DFT results

GaZn7Ba2 in No. 115 / vdW-DF-C09 (remark: doubtful: it includes the strain energy of another functional's geometry) / E_f -0.19 eV atom⁻¹
Rh2MnS4 in No. 227 / AM05 (remark: doubtful: it includes the strain energy of another functional's geometry) / E_f -0.47 eV atom⁻¹
SiBr3At in No. 31 / rev-vdW-DF2 / E_f -0.85 eV atom⁻¹
Ag2NaPS4 in No. 121 / r²SCAN+D3(BJ) / E_f -0.58 eV atom⁻¹
Al6CoRu5 in No. 65 / PET-OMat-S (machine-learned potential) / E_f -0.62 eV atom⁻¹
Mg6GeO8 in No. 225 / HSE06 / E_f -2.66 eV atom⁻¹
Cd8S3O2SeTe2 in No. 25 / WC (remark: doubtful: it includes the strain energy of another functional's geometry) / E_f -0.55 eV atom⁻¹
K5H4F in No. 166 / PET-MAD-S 1.6 (machine-learned potential) / E_f -0.82 eV atom⁻¹
AlGa6PSb6 in No. 44 / r2SCAN / E_f -0.27 eV atom⁻¹
NiAg8 in No. 139 / WC (remark: doubtful: it includes the strain energy of another functional's geometry) / E_f 0.09 eV atom⁻¹
PtTiO4 in No. 12 / HSE06+D3(BJ) (remark: doubtful: it includes the strain energy of another functional's geometry) / E_f -1.65 eV atom⁻¹
Sn3AlNb2 in No. 43 / r²SCAN+rVV10 (remark: doubtful: it includes the strain energy of another functional's geometry) / E_f -0.08 eV atom⁻¹